DFT results

the second transition state in the aqueous cleavage of the Si-C bond of Si(OH)2F-CH3 (a cluster model of a low-k organosilicate) by H3PO4, 3 further explicit waters, etchant at 1 mol/L, associative path; at this point: Si-C breaks and 2 H transfers; B3LYP-D4/C-PCM; length of the Si–C bond to the leaving group 2.035 Å; modulus of the imaginary frequency ωi 1134 1/cm
the product complex of the gas-phase silylation Ga(CH3)3 + Si2Cl6 → Ga(SiCl3)(CH3)2 + SiCl3CH3, singlet; ωB97X-D3(BJ); Si–C separation for the bond created by the reaction 1.83 Å; Si–C Mayer BO (bond made in the reaction) 1.20
second transition state in the aqueous cleavage of the Si-C bond of Si(OH)3-CH3 (a cluster model of a low-k organosilicate) by acid hydrolysis with H3O⁺, 2 further explicit waters, etchant at 1 mol/L, dissociative path; at this point: H transfer; B3LYP-D4/C-PCM; length of the Si–C bond to the leaving group 3.040 Å; modulus of the imaginary frequency ωi 358 1/cm
first TS of aqueous Si–C bond scission in the low-k OSG cluster model Si(OH)F2–CH3 by H3PO4, 3 further explicit waters, etchant at 1 mol/L, associative path; at this point: Si-O forms; B3LYP-D4/C-PCM; length of the Si–C bond to the leaving group 1.838 Å; modulus of the imaginary frequency ωi 139 1/cm; silicon–oxygen separation along the forming bond 2.294 Å; forming bond–leaving group bond angle 82 degrees